HSE06 on r2SCAN geometries run on interstitial metal impurity, Ru, in hydrogenated amorphous Si with 10 at.% H, charge +2, Fermi level at mid-gap, mean over cells' lowest sites (remark: not checked against measurements; a learned potential made the glass; an electronic state is unsure; charge or spin leaves the guest in some cells; the glass settled further in some cells) finished: incorporation energy relative to an isolated Ru atom = -4.79 eV
r2SCAN run on Pt5Bi8I3 [C2/m], r2SCAN structure, axes b < c < a (remark: without dispersion, so weakly bound layers or chains may lie too far apart) finished: average Fermi velocity = 5.00 ×10⁵ m/s
HSE06 + Boltzmann transport with a constant mean free path run on fluorite-type niobium dihydride [Fm-3m], r2SCAN structure (remark: the same calculation in r2SCAN missed its lab check) finished: apparent carrier conc. n_Hall at 295 K (from magnitude of avg. RH) = 4.72 ×10²² cm⁻³, μH/λ at 295 K (mean free path λ in nm) = 1.64 cm²/(V s)
r2SCAN-D4/SMD//B3LYP-D4 run on the aqueous cleavage of the Si-N bond of Si(CH3)3-NHSiH3 (a cluster model of SiCN) by HF with H3O⁺, 3 further explicit waters, etchant at 1 mol/L, its parts already together, direct path with no adduct (remark: this method missed its lab check; the change with temperature is unreliable; ωB97M-V's Si-N barriers are far below those from measured etch rates) finished: log10(k_Eyring/s⁻¹) per bond at 80 °C with 1 mol/L pre-associated etchant = 7.7